Computed values

r2SCAN, without spin-orbit coupling, over all directions predicts that MgZn2BeS4 (space group Pc) has an electron effective mass m* of 0.29 m_0.